r²SCAN molecular dynamics gives the recoil ejection of Cl from the surface of initially bare cubic TaN(100), then modified (N replaced by 3 Cl: 2.6 per nm²) (individual trajectory of chlorine recoiling perpendicularly outward from the very top of the slab, initial kinetic energy 4.493 eV, 1 Cl–Ta bond to the surface, 0 K, 0.77 nm² cell) a kinetic energy of Cl along the surface normal at t = 10.61 fs of 3.59 eV, a kinetic energy of Cl along the surface normal at t = 23.95 fs of 2.33 eV, a kinetic energy of Cl along the surface normal at t = 40.26 fs of 1.46 eV, a kinetic energy of Cl along the surface normal at t = 59.91 fs of 1.02 eV and a kinetic energy of Cl along the surface normal at t = 82.36 fs of 0.84 eV.